{"compound": "Sr2MgAl2In", "space_group": "Cm", "method": "hybrid DFT (HSE06)", "near-Fermi-level density of states (DOS, window half-width ≈ 0.4 eV) [states/eV per atom]": 0.371, "formation energy referenced to the Cm phases of Sr₂MgIn₃ and Sr₂MgAl₃ [meV/atom]": 10.03}
{"compound": "LaInSiGe", "space_group": "P3m1", "method": "hybrid DFT (HSE06)", "bulk modulus B [GPa]": 66}
{"compound": "In₂MgCa", "space_group": "No. 225", "method": "DFT (PBEsol)", "remark": "without LO-TO splitting", "highest optical phonon frequency at Γ [cm^-1]": 183}
{"compound": "hexagonal ZrO", "space_group": "No. 189", "system": "sheared by +1.8% between the [0001] and [11̄00] axes", "method": "r²SCAN+rVV10", "near-Fermi-level density of states (DOS, window half-width ≈ 0.2 eV) [states/eV per atom]": 0.029, "total energy per atom referenced to zero strain [meV/atom]": 1.852, "τ [GPa]": 2.580}